Q: What does RPBE on r2SCAN geometries give for iridium diffusing by the vacancy mechanism in Mo3Si (Pm-3n) (on Mo's site, paired with a vacancy of Mo) (remark: not checked against measurements)?
A: The Eb(solute–vacancy), with Eb > 0 for attraction is 0.79 eV.

Q: What does harmonic transition-state theory on optB88-vdW//rev-vdW-DF2 give for the reaction Al(CH3CH(CH2)CH3)(acac)* → Al(CH3CH(CH2)CH3)* + acac* on Al-terminated NiAl(100) (acac: acetylacetonate) (remark: the same calculation in rev-vdW-DF2 missed its lab check on barriers)?
A: The log₁₀ of the forward rate constant kf (s⁻¹) at 200 °C is 2.8, the log₁₀ of the forward rate constant kf (s⁻¹) at 300 °C is 4.7, the log₁₀ of the forward rate constant kf (s⁻¹) at 400 °C is 6.0 and the log10 kb (s⁻¹ per site, unit coverages) at 300 °C is 4.9.

Q: What does PBE0-D3(BJ)//ωB97X-D3(BJ) give for the gas-phase abstraction Rh(MeCp)(chd) + CH3 → Rh(cyclo[C(CH2)CHCHCHCH])(chd) + CH4 (chd: 1,3-cyclohexadiene) (remark: the same calculation in ωB97M-V missed its lab check on transition metals' reaction enthalpies)?
A: The ΔHr(T = 298 K) is -58.8 kJ/mol.

Task: estimate the LAK on r2SCAN geometries result for heavily doped Ge (Fd-3m) with O substituting for 0.781% of the host atoms (3.4×10²⁰ cm⁻³) (periodic array of neutral dopants, at the undoped r2SCAN lattice, site symmetry mm2, no spin-orbit coupling, conduction band edge taken at L) (remark: not checked against measurements; another form is close in energy, and other methods may prefer it; its carriers are neither clearly free nor bound).
Answer: ΔE_VBM (doped minus undoped, host cores aligned) -0.062 eV, spectral weight retained by the valence band edge 83 %, O character at the top of the valence band 0.7 %, CBM shift upon doping, with host-core alignment 0.022 eV, spectral weight retained by the conduction band edge 89 % and CBM weight on O 0.3 %

Q: What does HSE06 give for a Si dangling bond (backed by two Si and one O) near the interface of HfO2 on Si(001) (0.4 Å into the Si from interface 1, the upper (001) face of Si against HfO2, total charge 0, reaction: Si-H + HF → Si-F + H2) (remark: one path at one site in one model; not checked against measurements)?
A: The initial state (IS) energy with the noninteracting neutral passivated defect and HF gas molecule as the reference is 0.25 eV, the ETS − [E(neutral passivated site) + E(HF, gas)] is 1.02 eV, the FS energy vs. lone neutral passivated center and HF(g) is -0.75 eV and the ΔE(∞), reactants and products each at infinite separation is -1.08 eV.

Task: estimate the PBEsol on HSE06 geometries result for Ga on Hf's site next to a vacancy of O in HfZrO4 (Pc) (polar orthorhombic phase, Hf and Zr in alternate (001) planes, charge +2, spin 1/2, on the O site with 2 Hf and 1 Zr at a mean 2.11 Å, about C1 symmetry, nucleus: Ga with 5 O at 1.88 to 2.12 Å, part of the defect, 2.01 Å from the atom with the most spin) (remark: the sign means little, as η is near 1).
Answer: ⁶⁹Ga quadrupolar coupling constant CQ 15.9 MHz

Q: What does r²SCAN give for C on O's site next to Ge on Zr's site in monoclinic ZrO2 (P21/c) (charge +4, at a 3-fold site of O, C1 symmetry, atom: the defect's C, with 2 O, 1 Ge and 1 Zr as neighbours)?
A: The Einstein frequency along the stiffest axis (all other atoms fixed) is 1275 cm⁻¹, the Einstein-oscillator wavenumber ν̃_E for one atom vibrating along its second-stiffest axis in an otherwise rigid lattice is 1179 cm⁻¹ and the ν̃_E (softest axis, all other atoms fixed) is 534 cm⁻¹.

Q: What does r²SCAN give for an In atom (bonded to 6 O; 3.41 Å from the defect) at an O vacancy holding one H (charge +1; as H on metal; the missing O was bonded to 4 In; nearest metals In at 2.0 Å, In at 2.4 Å, In at 2.5 Å, In at 2.6 Å and In at 3.4 Å) in amorphous In2O3 (remark: such values missed their lab check, which had only other elements; a learned potential made the glass)?
A: The ¹¹⁵In quadrupolar coupling constant C_Q is 126 MHz and the electric-field-gradient (EFG) asymmetry η is 0.43.

Q: What does r2SCAN+rVV10//rev-vdW-DF2 give for the reaction AlH(N(CH3)3)* → AlH* + N(CH3)3* on Al/Cu-terminated θ-CuAl2(101) (remark: the same calculation in rev-vdW-DF2 missed its lab check)?
A: The forward barrier Ea,fwd, referenced to the adsorbed reactant is 0.91 eV.

Q: What does ωB97M-V//r2SCAN+rVV10 give for the reaction O-H* + In(NMe2)3 → O-In(NMe2)2* + HNMe2 (first ligand exchange) on hydroxylated (010) surface of β-Ga2O3 with terminal and bridging OH densities of 5.8 and 5.8 nm⁻², respectively (1.37 nm² cell) (remark: not checked against measurements; a more strongly bound state lies off this path)?
A: The E_ads before reaction (negative = bound) is -2.16 eV.

Q: What does r2SCAN-D4//ωB97X-D3(BJ) give for the gas-phase dissociative electron attachment e⁻ + MnCp(CO)2(CNMe) → Mn(CO)2(CNMe)⁻ + Cp (CNMe: methyl isocyanide) (remark: not checked against measurements; the double hybrid and the other functionals disagree)?
A: The thermochemical reaction threshold ΔE(0 K) is 3.34 eV.

Task: estimate the optB88-vdW//rev-vdW-DF2 result for O3 adsorbed on Rh(211) precovered with 1.7 hfac per nm² (1.78 nm² cell, hfac: hexafluoroacetylacetonate) (remark: the same calculation in rev-vdW-DF2 missed its lab check on clean surfaces; it may split as it lands; an adsorbed state may be short-lived; the layer has a lower arrangement that the search missed; the search may have missed a lower arrangement of the layer; the clean surface's cell may differ in width).
Answer: ΔE_ads relative to the clean surface (positive = weaker adsorption) 0.02 eV